Sn3SeTe2 in P-3m1, neutral Te interstitial, 24-atom cell, from the pure elements by DFT (PBEsol) → defect formation energy 2.72 eV
GaAl2PAs2 (11-20) surface in P3m1, no. 156, 5.9-Å-thick slab by r2SCAN meta-GGA (remark: doubtful: it includes the strain energy of another functional's geometry) → surface energy per unit area 0.91 J/m²
HfZr2CN2 in P-3m1, no. 164 by PET-OMat-S (machine-learned potential) → volume per atom 12.3 Å3/atom
ordered Hf0.5Zr0.25Ti0.25O2 in P2/m, no. 10 by GW (G₀W₀@PBE) → theoretical band gap 3.96 eV
rock-salt CdS, Sb incorporated on the S sublattice (SbS), 1/16 substitution by DFT (PBEsol) (remark: doubtful: the moment doesn't fit the electron count, so bands are partly filled on this k-mesh) → total spin magnetic moment of the cell 0.768 μ_B, maximum site-projected spin moment 0.095 μ_B
Be6P2BiAs in Fmm2, no. 42 by DFT (PBE) → S-wave velocity of the polycrystalline material 3.441 km s⁻¹, Debye temperature from elastic constants 458.8 K
AgSbTeSe in I-4m2, no. 119 by SevenNet-l3i5 (machine-learned potential) → frequency of the highest optical mode at Γ in the computed cell 132.7 1/cm
ordered W0.75Mo0.25Se1.75Te0.25 in Cm, no. 8, neutral Mo on the Se site (MoSe) (site 3 of 7), 24 atoms/cell by DFT (PBE) → total spin magnetic moment of the cell 2 μ_B, maximum site-projected spin moment 1.940 μ_B